Computed values

compound  space group  case  theory  remark  result
bare, unpassivated ($\bar{1}$11) surface of the monoclinic polymorph of ZrO$_2$  -  surface Zr atom (bonded to 6 O, and to Cl of the adsorbate; 1.4 Å below the adsorbate-free surface's top heavy atom) beside intact adsorbed SiH2Cl2, surface coverage 0.75 nm⁻²  r2SCAN on r2SCAN+rVV10 geometries  at best metastable, as a reacted form is lower  ground-state q$_{Bader}$(Zr) 2.63 e; atoms-in-molecules (AIM) charge on Zr with the core vacancy present and its charge counted 2.66 e
amorphous oxide of Ga and Zn in the atomic ratio 2:1  -  Ga atom (bonded to 4 O at 1.81 to 1.87 Å) (the lower in coupling of 2 such), pristine structure from quench run 7  r2SCAN with semicore states  such values missed their lab check; a learned potential made the glass; the sign means little, as η is near 1  ⁷¹Ga NMR quadrupolar coupling parameter C_Q 9.0 MHz
reaction Sc(MeCp)3(g) + SiHCl3(g) → ScSi(s) + 3 cyclo[C(CH2)CHCHCHCH](g) + 1/2 H2(g) + 3 HCl(g)  -  -  ωB97M-V with measured sublimation enthalpies and rev-vdW-DF2's formation energy of the solid  this method missed its lab check  reaction enthalpy at 298 K 7.80 eV
dissociation of adsorbed CH$_2$C(O)CHCCH into CH$_2$C(O)CHCC* and H* on Al-terminated NiAl(100)  -  -  harmonic transition-state theory on RPBE//rev-vdW-DF2  -  log10 of the forward rate coefficient in s⁻¹ at 200 °C -0.1; log10 of the forward rate coefficient in s⁻¹ at 300 °C 2.3; log10 of the forward rate coefficient in s⁻¹ at 400 °C 3.9; log10(k$_{rev}$/s⁻¹) at 300 °C, per site at unit coverages 5.5
hafnium diboride  No. 191  vacancy-assisted silicon migration, Hf sublattice, paired with V_Hf, rich limits at the elemental references or the onset of spontaneous vacancy formation, other compounds not considered  optB86b-vdW on r2SCAN geometries  the same calculation in r2SCAN missed its lab check; may not be converged with the cell's size; diffusion in real samples may be far faster  Hf-rich activation energy for diffusion via equilibrium vacancies 8.49 eV; B-rich activation energy for diffusion via equilibrium vacancies 5.36 eV
Al$_8$Mo$_3$  No. 12  nitrogen–vacancy complex (N$_{\mathrm{i}}$–V$_{\mathrm{Mo}}$), Mo vacancy at Wyckoff 2a, monoclinic cell with β = 101°  r2SCAN + defect scattering theory  not checked against measurements; only the initial slope, as a whole at.% may add far less; may not be converged with the cell's size  direction-averaged residual resistivity per atomic percent in the dilute limit 2270 μΩ cm per at.%; specific residual resistivity along the a axis (dilute limit) 1920 μΩ cm per at.%; b-axis residual resistivity per atomic percent in the dilute limit 3430 μΩ cm per at.%; residual resistivity increase per at.% of defects along [001], dilute limit 1660 μΩ cm per at.%
hydroxylated wurtzite ZnO(0001) (5.6 bridging OH/nm²)  -  Sn atom (in I3Sn; bonded to 3 I, and to 2 O of the surface) of the adsorbed product of the step O-H* + SnI4 → O-SnI3* + HI, surface coverage 0.92 nm⁻²  r2SCAN ΔSCF on r2SCAN+rVV10 geometries  not checked against measurements; the slab has an unscreened polarization field; the product may have lower forms  ΔBE_initial(Sn 3d5/2) vs. Sn bonded to 4 I in SnI$_4$(g) -2.52 eV
cadmium telluride  No. 216  tensile loading in the [210] direction, uniaxial stress state  r2SCAN  not checked against measurements  engineering strain at the peak of the tensile stress–strain curve 25 %
zinc-blende ZnS(110) bearing a full H$_2$S layer (one per top Zn) that is one-third dissociated to SH and H  -  reaction S-H* + TiCl4 → S-TiCl3* + HCl (first ligand exchange), 1.22 nm² slab cell  transition-state theory on rev-vdW-DF2//r2SCAN+rVV10  r2SCAN+rVV10 missed its lab check on barriers; the reference surface relaxed to a lower form  log10 r (r in s⁻¹ per free site), from the gas phase at 1 Torr and 100 °C -2.0; log10 r (r in s⁻¹ per free site), from the gas phase at 1 Torr and 200 °C -1.4; log10 r (r in s⁻¹ per free site), from the gas phase at 1 Torr and 300 °C -1.0; log10 r (r in s⁻¹ per free site), from the gas phase at 1 Torr and 400 °C -0.7; lg(k/s⁻¹), adsorbed state → TS, at 100 °C 3.4; lg(k/s⁻¹), adsorbed state → TS, at 200 °C 5.3
zincblende SiGe  -  tungsten-on-silicon substitution, an ordered alloy, charge 0, spin 1, about Td symmetry, nucleus: W with 4 Ge at 2.48 to 2.49 Å, part of the defect and with the most spin  PBEsol on HSE06 geometries  transition-metal guests' couplings missed their lab check; the orbital term is left out, and may be large; the isotropic part lacks core polarization  axial part b of the tungsten-183 hyperfine interaction (A∥ = a$_{iso}$ + 2b) 0.00 MHz
a single Hf adatom at a close-packed step of W(110)  -  -  PBEsol  the same calculation in r2SCAN+rVV10 missed its lab check on barriers  hopping activation energy on the upper side of the step, on the terrace 0.540 eV; ledge diffusion barrier, hopping at the foot of the step 0.642 eV; step-down diffusion barrier via the hopping mechanism, relative to the upper-edge site 1.757 eV; ΔE$_{ES}$ for the hopping mechanism, E$_{TS}$(descent) − E$_{TS}$(terrace) 1.605 eV; step-descent barrier by exchange, from the upper step edge 1.623 eV; Ehrlich–Schwoebel barrier for exchange (step-descent saddle energy minus terrace saddle energy) 1.470 eV
amorphous In2O3  -  O atom (neighbours In at 2.11 Å (which has 6 O), In at 2.14 Å (5 O), In at 2.15 Å (6 O), In at 2.25 Å (6 O)), defect-free, quenched sample 6, 1 eV broadening, energy scale calibrated to ZnO's measured peak  r2SCAN with a full core hole  not checked against measurements; a learned potential made the glass  peak absorption cross section at the oxygen K edge (1st peak out of 2) 1.32 Mb; oxygen K-edge photoabsorption cross section at peak 2 of 2 0.70 Mb
rutile (titanium dioxide)  -  magnesium–vacancy complex (Mg$_{\mathrm{Ti}}$–V$_{\mathrm{O}}$), charge -1, spin 1/2, about C1 symmetry, nucleus: Ti with 6 O at 1.88 to 2.02 Å, 2.93 Å from the atom with the most spin  DD-PBE0 on HSE06 geometries  hardly checked against measurements for such a metal; much of the isotropic part may be the PAW potential's error; the orbital term is left out, and may be large  A$_{iso}$(⁴⁷Ti) 1.41 MHz
Al$_8$SbAs$_7$  No. 216  interstitial lithium, chemically ordered alloy  DD-RSH-CAM  a lower state may be missing; this method missed its lab check  highest stable defect charge state 1 e; lowest stable net charge 0.00 e
initially bare NbN(100), after replacing 7.7 N per nm² by 3 F each  -  removal of one surface atom as Nb(g), 0.78 nm² cell  rev-vdW-DF2//r2SCAN+rVV10  not checked against measurements; a rebuilt layer, which a real surface needn't reach; an upper bound; its electronic state is in doubt; r2SCAN+rVV10's magnetism here may be an artefact; the slab may be too thin  removal energy at the easiest site found, with any ligands taken from the surface 9.93 eV
amorphous CaMgSi$_2$O$_6$ network  -  one N2 molecule, at one cell's bottleneck, in a ring of 2 Ca, 1 Mg, 4 Si and 7 O atoms, centred 2.17 Å from the nearest atom of the undisturbed glass, closest contact N to O 2.43 Å  transition-state theory on r2SCAN+rVV10  not checked against measurements; a learned potential made the glass; bonds of the glass change; uncertain by an order of magnitude or more; a real film may be far more permeable  log10 of that cell's dilute-gas permeability in mol/(m s Pa) at 25 °C -44.1; log10 of that cell's dilute-gas permeability in mol/(m s Pa) at 200 °C -33.5; log10 of that cell's dilute-gas permeability in mol/(m s Pa) at 400 °C -28.1; log10 of that cell's dilute-gas permeability in mol/(m s Pa) at 900 °C -22.5
gas-phase dissociative ionization e⁻ + SbCl2(OtBu) → SbCl(OtBu)⁺ + Cl + 2 e⁻  -  -  ωB97M-V//ωB97X-D3(BJ)  not checked against measurements  thermodynamic energy threshold E$_{thr}$ at 0 K 10.88 eV
indium gallium zinc oxide  No. 160  lead-on-gallium substitution, ordered model, q = +1, n$_{def}$ = 1×10²⁰ cm⁻³, without phonon-carrier scattering  PBEsol (partly with r2SCAN force constants) + T-matrix and Boltzmann transport  the same calculation in r2SCAN missed its lab check on dopants that give free carriers; the defect's scattering is probably a little low; the real, disordered material conducts heat much less well  mean phonon-defect scattering rate τ⁻¹ at 0.5 THz from the force-constant perturbation V$_K$ alone 0.0080 ns⁻¹; mean phonon-defect scattering rate τ⁻¹ at 1 THz from the force-constant perturbation V$_K$ alone 0.12 ns⁻¹; mean phonon-defect scattering rate τ⁻¹ at 1.5 THz from the force-constant perturbation V$_K$ alone 0.70 ns⁻¹; mean phonon-defect scattering rate τ⁻¹ at 2 THz from the force-constant perturbation V$_K$ alone 5.6 ns⁻¹; mean phonon-defect scattering rate τ⁻¹ at 3 THz from the force-constant perturbation V$_K$ alone 27 ns⁻¹; mean phonon-defect scattering rate τ⁻¹ at 4 THz from the force-constant perturbation V$_K$ alone 43 ns⁻¹
amorphous oxide with a metal composition of In:Ga:Zn = 1:2:1  -  Ga atom (bonded to 4 O at 1.81 to 1.91 Å), pristine structure from quench run 5  r2SCAN with semicore states  such values missed their lab check; a learned potential made the glass  ⁷¹Ga NMR quadrupolar coupling parameter C_Q 13.2 MHz
dissociation of adsorbed N$_2$O into adsorbed N$_2$ and O on Mo(110) with 2.3 preadsorbed Cp ligands per nm²  -  simulation cell of 1.75 nm² in the surface plane  optB88-vdW//rev-vdW-DF2  the same calculation in rev-vdW-DF2 missed its lab check on clean surfaces' barriers  activation energy of the reverse reaction from the separately adsorbed products 2.92 eV; transition-state energy referenced to the vapor-phase reactant -3.33 eV
amorphous oxide with a metal composition of In:Ga:Zn = 2:1:3  -  In atom (bonded to 6 O; 2.53 Å from the defect) at interstitial H (charge +1; as a hydroxyl; nearest metals Zn at 2.4 Å, Zn at 2.4 Å, In at 2.5 Å, In at 2.6 Å and In at 2.7 Å)  LAK on r2SCAN geometries  such values missed their lab check, which had only other elements; a learned potential made the glass; the sign means little, as η is near 1  quadrupole coupling constant C_Q of ¹¹⁵In -160 MHz
amorphous Hf2Si2O5N2  -  one Ar atom  transition-state theory on r2SCAN on r2SCAN+rVV10 geometries  not checked against measurements; a learned potential made the glass; uncertain by an order of magnitude or more; a real film may be far more permeable; in some cells what the saddle joins is unconfirmed, or the top is approximate, as no saddle converged  log10 of the permeability coefficient in mol/(m·s·Pa) at infinite dilution and 25 °C, median over 5 simulation cells -77.4; log10 of the permeability coefficient in mol/(m·s·Pa) at infinite dilution and 200 °C, median over 5 simulation cells -54.1; log10 of the permeability coefficient in mol/(m·s·Pa) at infinite dilution and 400 °C, median over 5 simulation cells -42.3; log10 of the permeability coefficient in mol/(m·s·Pa) at infinite dilution and 900 °C, median over 5 simulation cells -30.4
(0001)-oriented wurtzite ZnO between short-circuited nitrogen-terminated TiN(111) electrodes  -  single-domain film of 8 cation layers, rocksalt TiN strained to the film lattice  PBEsol with a finer k-mesh on r2SCAN+rVV10 geometries  the same calculation in r2SCAN+rVV10 missed its lab check; an electrode reconstructed; an interface reacted; a band edge may be pinned at the Fermi level; includes any change in the interface's bonding  Δφ$_{Bn}$ on switching P from pointing toward the electrode to pointing away from it 0.30 eV
single sulfur adatom on bare TiN(111) ending in Ti  -  -  rev-vdW-DF2  the program warned about an electronic state  shortest interatomic distance to Ti at the top of the lowest hopping barrier 2.35 angstrom; height above the topmost atom of the clean surface at the saddle point of the lowest-barrier hop 1.78 angstrom; q$_{Bader}$(TS), lowest-barrier hop -1.09 e; size of the adatom's Hirshfeld spin moment at the activated state of the easiest hop 0.01 μB
gaseous SbH(iPr)2  -  name: hydridodiisopropylantimony  r2SCAN-D4//ωB97X-D3(BJ)  not checked against measurements  VIE 8.07 eV; IP_ad 7.65 eV
Sn located at the coincidence interface formed by Ru(0001) and the Al-terminated α-Al$_2$O$_3$(0001) surface  -  optimal segregation site, A = 0.76 nm² per solute, coincidence lattice of 3:1 surface meshes, azimuthal rotation 30°, Al$_2$O$_3$ strained by -1.6% and -1.6%  r2SCAN  an idealized interface, with no sites tried inside the Al2O3; a lower structure may exist; a lower, rearranged form isn't counted  distance from the Sn solute to the nearest Ru atom 2.68 angstrom; Bader partial charge of the Sn impurity atom 0.73 e; Voronoi volume of the Sn solute 14.6 Å³
MoO$_2$Cl$_2$* on Mo$_3$Si(110) (Si-terminated) with 5.9 I per nm² pre-adsorbed  -  simulation cell of 1.35 nm² in the surface plane  optB88-vdW//rev-vdW-DF2  the same calculation in rev-vdW-DF2 missed its lab check on clean surfaces  ΔE$_{ads}$ (negative for stable adsorption) -0.74 eV
the aqueous cleavage of the Si-O bond of Si(OH)3-OSi(OH)3 (a cluster model of SiO2) by H3PO4  -  no further explicit waters, etchant at 1 mol/L, associative path  PBE0-D3(BJ)/SMD//B3LYP-D4  this method missed its lab check  ΔG(separated reactants → reactant complex) at 25 °C -11.5 kJ mol⁻¹; free energy of TS1 (Si–O formation with H transfer) relative to the isolated reactants at 25 °C 72.8 kJ mol⁻¹; Gibbs free energy of the intermediate (adduct) relative to the separated reactants at 25 °C 65.7 kJ mol⁻¹; ΔG of the product complex vs. separated reactants (25 °C) 12.4 kJ mol⁻¹
ceria (CeO$_2$)  -  interstitial nickel  HSE06  a lower state may be missing; less sure for a partly filled d or f shell; r2SCAN misplaces the host's 4f levels; an unsure finite-size correction; the host's gap may be too narrow; this method missed its lab check  (5+/6+) transition level above the valence band 0.54 eV; (5+/6+) transition level below the conduction band 3.09 eV
antipolar orthorhombic (Pbca) Hf0.5Zr0.5O2 with Er on 6.25% of the cation sites and compensating vacancies on 1.56% of the O sites  -  clamped to the polar phase's (001) plane at -2% biaxial strain, in its own lowest orientation, one quasi-random Hf15Zr15Er2O63 cell  LDA  not checked against measurements  smallest pseudocubic lattice constant 4.911 angstrom; intermediate edge length of the pseudocubic cell 5.102 angstrom; pseudocubic long-axis length 5.214 angstrom
the reaction Co(CH3NC(CH3)NCH2)(Me-amd)* → Co(Me-amd)* + CH3NC(CH3)NCH2* on Co/Si-terminated CoSi2(110)  -  Me-amd: N,N'-dimethylacetamidinate  RPBE//rev-vdW-DF2  -  E$_a$ from the adsorbed reactant 0.07 eV
zincblende indium phosphide  No. 216  beryllium–sulfur complex (Be$_{\mathrm{In}}$–S$_{\mathrm{P}}$), q = 0, C3v  RPBE at r2SCAN's lattice  -  average Be–P bond length (3 bonds of the defect Be, 64-site supercell, single k-point) 2.232 angstrom